First-principles data

GaAlAs2 (P-4m2) with Cd on 3.12% of the Al sites (3.4×10²⁰ cm⁻³), ordered alloy, periodic array of neutral dopants, at the undoped r2SCAN lattice, no spin-orbit coupling
functional: TASK on r²SCAN geometries
remark: not checked against measurements
shift of the valence band maximum on doping, referenced to the host atomic cores: 0.109 eV
unfolded spectral weight of the valence band maximum: 82 %
Cd share of the VB edge: 3.9 %
doping-induced conduction band edge shift (aligned at the host cores): 0.024 eV
conduction-band-edge spectral weight after doping: 99 %
atom-projected weight of Cd at the conduction band edge EC: 0.1 %

4H-SiC(0001):H (1 ML H on the top Si layer) after substitution of 3.1 H nm⁻² by I, periodic surface cell, 0.98 nm² in area
functional: r²SCAN+rVV10
remark: on the hexagonally stacked one of this polytype's two terraces; this method missed its lab check on level shifts
ΔE_vac vs. the unmodified surface (referenced to the potential deep in the slab): 0.28 eV

borophosphosilicate glass with three B and two P to 14 Si (modelled as Si28B6P4O75), reaction Si-O + CH3OH → Si-OCH3 + H-O of one molecule with one Si-O bond, at one 1.61 Å bond picked as typical, with the attacked Si bonded to 4 O, and the leaving O to 2 Si at an angle of 137° to the bond
functional: PBE0-D3(BJ) on r²SCAN+rVV10 geometries
remark: the glass is a bond-switching model
theoretical Eg(Γ) before the molecule arrives: 7.73 eV
theoretical Eg(Γ) of the cell in the reactant complex: 7.30 eV
theoretical Γ-point band gap of the product supercell: 7.79 eV

c-boron nitride, nitrogen self-interstitial, spin magnetic moments of 2 and 1 μB in charge states +1 and 0, respectively
functional: DD-r²SCAN
remark: such barriers missed their lab check, and real ones can be far lower
hole capture barrier Eb (classical, CCD, initial charge state q = 0): 1.18 eV
ΔEb for h⁺ capture (Marcus), initial charge state 0: 1.00 eV

c-indium oxide, gallium-for-indium substitution adjacent to a gallium-for-indium substitution, charge +1, spin 1/2, on the In site with 6 O at a mean 2.18 Å and the In site with 6 O at a mean 2.19 Å, about C1 symmetry, nucleus: In with 6 O at 2.13 to 2.21 Å, 2.19 Å from the atom with the most spin
functional: DD-PBE0 on HSE06 geometries
remark: the isotropic part lacks core polarization
indium-115 isotropic HFC constant: -113 MHz
anisotropic ¹¹⁵In hyperfine interaction constant b (A∥ = a + 2b): -3.12 MHz

non-crystalline Si3N4 with areal densities of 4.3 fluorine atoms/nm² and 4.3 NH groups/nm², etch step (*N)2(*NH)SiF + HF(g) + H2O(g) → (*N)2SiF2···*NH2 + H2O(g) (HF adding across the Si-N back bond (to *NH), with H2O as the proton's relay), reactive Si (initial bond lengths to F, N, N, N of 1.59, 1.69, 1.80, 1.84 Å), 1.16 nm² supercell
functional: HSE06-D3(BJ)//r²SCAN+rVV10
remark: not checked against measurements; its edge-sharing tetrahedra may be unusually reactive; one patch of a glass that a learned potential made; one site of one small amorphous model; other bonds change too; the surface is metastable, as it has a lower form
reaction energy from separated reactants to separated products: -2.69 eV

ferroelectric orthorhombic hafnium oxide, tungsten-for-hafnium substitution, spin magnetic moments of 0 and 1 μB in charge states +2 and +1, respectively
functional: HSE
remark: such values missed their lab check
reorganization energy in charge state +2, from the optimized geometry of charge state +1: 0.97 eV
S (q = +2, from the q = +1 geometry): 21
effective mode energy in charge state +2, one-dimensional +2/+1 configuration coordinate: 38 meV
reorganization energy in charge state +1, from the optimized geometry of charge state +2: 0.98 eV
S (q = +1, from the q = +2 geometry): 22
effective mode energy in charge state +1, one-dimensional +2/+1 configuration coordinate: 37 meV

HfSSe on HfSe2 with the Se plane at the interface (Se-Hf-S upward), sliding from AbC AcB to AbC BaC stacking, atomic planes listed from the bottom, A/B/C for anions, layers strained to share one in-plane unit cell
functional: optB86b-vdW
remark: not checked against measurements; sensitive to the choice of valence shells
interlayer binding energy per unit area for the AbC AcB stacking: 21.34 meV/Å²
sliding barrier out of AbC AcB stacking: 14.26 meV per unit cell
area-normalized sliding barrier from AbC AcB stacking: 1.204 meV/Å²
sliding barrier out of AbC BaC stacking: 12.09 meV per unit cell
maximum restoring shear stress for interlayer sliding away from AbC AcB stacking: 277 MPa

NiF2(110), reaction Ni* + 2 F* + HBr(g) → Ni vacancy + NiFBr(g) + HF(g) at a top Ni atom (originally bonded to 5 F), 1.20 nm² cell
functional: rev-vdW-DF2//r²SCAN+rVV10
remark: r2SCAN+rVV10 missed its lab check on which materials etch; its electronic state is in doubt
overall reaction energy, normalized per atom removed: 3.37 eV

organosilicate glass (SiCOH) with CH2 as a quarter of its bridges (modelled as Si32C16O48H32), reaction Si-C + HBr → Si-Br + H-C of one molecule with one Si-C bond, at one 1.84 Å bond picked as typical, with the attacked Si bonded to 3 O and 1 C, and the leaving C to 2 H and 2 Si at angles of 110°, 110° and 110° to the bond
functional: rev-vdW-DF2 on r²SCAN+rVV10 geometries
remark: barely checked against measurements; the glass is a bond-switching model; probably about 0.2 eV too low, to judge by coupled cluster on molecules
TS energy (relative to the isolated molecule and bare glass): 1.64 eV
energy barrier relative to the most stable pre-reaction complex at the bond: 2.17 eV

gas-phase reaction Pt(CH3)2(CO)2 + N2H4 → Pt(NH2NH)(CH3)(CO)2 + CH4
functional: r²SCAN-D4//ωB97X-D3(BJ)
remark: the same calculation in ωB97M-V missed its lab check on transition metals' reaction enthalpies
enthalpy of reaction at 298 K: -36.0 kJ mol⁻¹

clean Mo(110), band of the symmetric C-H stretch of CH2 bonded to C and Zn (one mode per cell) at the reacting site after the step ZnEt2 → ZnEt* + Et*, computational cell 1.1 nm² in area
functional: GGA-PBEsol
remark: the product may have lower forms
average bond length for the stretching mode: 1.106 angstrom